{"formula": "the reaction 5 Ni(acac)2(g) + 13 Al(C2H5)3(g) → Ni5Al3(s) + 10 Al(C2H5)2(acac)(g) + 19 C2H4(g) + 19/2 H2(g)", "case": "acac: acetylacetonate", "xc": "r2SCAN+rVV10//rev-vdW-DF2", "remark": "this method missed its lab check, putting depositions too far uphill", "ΔE_elec of reaction [eV]": -8.81, "free energy of reaction, ΔGr, at 200 °C and a partial pressure of 1 bar for each gas [eV]": -23.16, "free energy of reaction, ΔGr, at 300 °C and a partial pressure of 1 bar for each gas [eV]": -25.63, "free energy of reaction, ΔGr, at 400 °C and a partial pressure of 1 bar for each gas [eV]": -28.09}
{"formula": "reaction Ir(EtCp)(CO)2(g) + 1/4 O2(g) → Ir(s) + cyclo[C(CHCH3)CHCHCHCH](g) + 2 CO(g) + 1/2 H2O(g)", "xc": "rev-vdW-DF2", "remark": "this method missed its lab check, putting depositions too far uphill", "ΔE_elec of reaction [eV]": 1.16, "free energy of reaction, ΔGr, at 200 °C and a partial pressure of 1 bar for each gas [eV]": -0.65, "free energy of reaction, ΔGr, at 300 °C and a partial pressure of 1 bar for each gas [eV]": -1.00, "free energy of reaction, ΔGr, at 400 °C and a partial pressure of 1 bar for each gas [eV]": -1.34}
{"formula": "reaction MoI4(g) + SiH4(g) → Mo(s) + SiI4(g) + 2 H2(g)", "xc": "rev-vdW-DF2", "remark": "this method missed its lab check, putting depositions too far uphill", "ΔE_elec of reaction [eV]": -1.72, "free energy of reaction, ΔGr, at 200 °C and a partial pressure of 1 bar for each gas [eV]": -2.10, "free energy of reaction, ΔGr, at 300 °C and a partial pressure of 1 bar for each gas [eV]": -2.17, "free energy of reaction, ΔGr, at 400 °C and a partial pressure of 1 bar for each gas [eV]": -2.24}
{"formula": "the reaction NbCl5(g) + 13/8 Si2H6(g) → NbSi2(s) + 5/4 SiCl4(g) + 39/8 H2(g)", "xc": "rev-vdW-DF2", "remark": "this method missed its lab check, putting depositions too far uphill", "ΔE_elec of reaction [eV]": -2.63, "free energy of reaction, ΔGr, at 200 °C and a partial pressure of 1 bar for each gas [eV]": -4.28, "free energy of reaction, ΔGr, at 300 °C and a partial pressure of 1 bar for each gas [eV]": -4.59, "free energy of reaction, ΔGr, at 400 °C and a partial pressure of 1 bar for each gas [eV]": -4.90}